Ba4In2Te3Se5 (P1); PET-OMAD-S (machine-learned potential); bulk modulus B_0: 29 GPa
intermetallic CrMn2Pt (#123); PET-OMat-S (machine-learned potential); bulk modulus B_0: 120 GPa
Ga2SiSe (#122); r²SCAN; bulk modulus B_0: 65 GPa
intermetallic IrRh3Cu3 (#176); PET-MAD-S 1.6 (machine-learned potential); bulk modulus B_0: 208 GPa
Cs3K2NaAs2 (cesium potassium sodium arsenide) (#12); SevenNet-l3i5 (machine-learned potential); bulk modulus B_0: 16 GPa
Y4Pd2Ag (R-3m); PET-OMat-S (machine-learned potential); bulk modulus B_0: 67 GPa
intermetallic MgSc5Zn4 (#123); GGA-PBEsol; bulk modulus B_0: 71 GPa
intermetallic Sc2Pd2Ag (#127); PET-OMAD-S (machine-learned potential); bulk modulus B_0: 106 GPa